crystal; symmetry; method; result
BaYAgTe2Se; Cmcm, #63; r²SCAN+rVV10; "number of electrons in occupied 4d states per Ag atom 9.8; occupied Ag 4d band centre relative to the VBM -4.18 eV; number of electrons in occupied 5p states per Ba atom 6.0; occupied Ba 5p band centre relative to the VBM -13.29 eV; number of electrons in occupied 4d states per Y atom 1.9; number of electrons in occupied 5s states per Te atom 1.8"
RbPbCuCl4; P21/m, #11; r²SCAN+rVV10; "number of electrons in occupied 4p states per Rb atom 6.0; occupied Rb 4p band centre relative to the VBM -10.41 eV; number of electrons in occupied 6s states per Pb atom 2.0; occupied Pb 6s band centre relative to the VBM -7.40 eV; number of electrons in occupied 6p states per Pb atom 1.3; number of electrons in occupied 3d states per Cu atom 9.8"
Tl3LaNp2Te6; C2/m, #12; r²SCAN+rVV10; "number of electrons in occupied 6d states per Np atom 2.0; number of electrons in occupied 5f states per Np atom 4.2; occupied Np 5f band centre relative to the VBM -0.84 eV; number of electrons in occupied 5s states per Te atom 1.7; occupied Te 5s band centre relative to the VBM -10.77 eV; number of electrons in occupied 5p states per Te atom 4.4"
Ca2Pd7GaP3; I-4m2, #119; r2SCAN; "number of electrons in occupied 3p states per P atom 4.0; EF-referenced center of mass of the occupied P 3p partial DOS -4.03 eV"
Pb2SnSe3; Immm; r²SCAN+rVV10; "number of electrons in occupied 6s states per Pb atom 1.9; occupied Pb 6s band centre relative to the VBM -8.05 eV; number of electrons in occupied 6p states per Pb atom 1.6; number of electrons in occupied 5s states per Sn atom 1.9; occupied Sn 5s band centre relative to the VBM -6.15 eV; number of electrons in occupied 5p states per Sn atom 1.7"
LaYNi2Si2; P-3m1, #164; r2SCAN; "number of electrons in occupied 3d states per Ni atom 8.9; EF-referenced center of mass of the occupied Ni 3d partial DOS -1.91 eV; number of electrons in occupied 3p states per Si atom 3.2; EF-referenced center of mass of the occupied Si 3p partial DOS -2.50 eV"
BaSrNi4Si2; P-6m2; r2SCAN; "number of electrons in occupied 5p states per Ba atom 6.0; EF-referenced center of mass of the occupied Ba 5p partial DOS -13.92 eV; number of electrons in occupied 3d states per Ni atom 9.0; EF-referenced center of mass of the occupied Ni 3d partial DOS -1.95 eV; number of electrons in occupied 3p states per Si atom 3.5; EF-referenced center of mass of the occupied Si 3p partial DOS -3.39 eV"
La6CuAg; I4/mmm, #139; r2SCAN; "number of electrons in occupied 4d states per Ag atom 9.7; EF-referenced center of mass of the occupied Ag 4d partial DOS -5.16 eV"
LaYbS3; Pnma, #62; r2SCAN; "number of electrons in occupied 3p states per S atom 4.7; occupied S 3p band centre relative to the VBM -1.82 eV"
Li3Cm(BO3)2; P21/c, #14; r2SCAN; "occupation number n_6d per Cm atom 1.1; centre of the filled Cm 6d band with respect to the valence band maximum -3.62 eV; occupation number n_5f per Cm atom 7.1; centre of the filled Cm 5f band with respect to the valence band maximum -0.78 eV; number of electrons in occupied 2p states per B atom 1.0; occupied B 2p band centre relative to the VBM -4.81 eV"
SnGeP2; Ima2; r2SCAN; "number of electrons in occupied 3p states per P atom 3.6; EF-referenced center of mass of the occupied P 3p partial DOS -3.82 eV"
YGa2Ge; P4/mmm, #123; r2SCAN; "number of electrons in occupied 4d states per Y atom 2.4; EF-referenced center of mass of the occupied Y 4d partial DOS -3.07 eV; number of electrons in occupied 4s states per Ga atom 1.2; EF-referenced center of mass of the occupied Ga 4s partial DOS -6.01 eV; number of electrons in occupied 4p states per Ga atom 1.9; EF-referenced center of mass of the occupied Ga 4p partial DOS -3.53 eV"